compound & space group & case & functional & result \\
\hline
MgCd2Cl6 & C2/m & sheet, 1 layer & DFT (LDA) & electron band mass 1.60 m0 \\
MnK$_{2}$H$_{6}$ & Fm-3m, cubic & (110) surface plane, 8.6 Å thick film & DFT (LDA) & net magnetic moment μ 0.33 μB/atom \\